| Crystal | Symmetry | Method | Result | expt. |
|---|---|---|---|---|
| Ga2SiSe | I-42d | DFT (r2SCAN) | lattice thermal conductivity along the most conductive direction at 300 K (BTE, r2SCAN) 11.78 W/mK | - |
| 2H-tin disulfide | P-3m1 | r2SCAN+rVV10 | K0 36 GPa | bulk modulus = 29 GPa (berndtite, single crystal, linear P-V fit to 5 GPa, static compression) |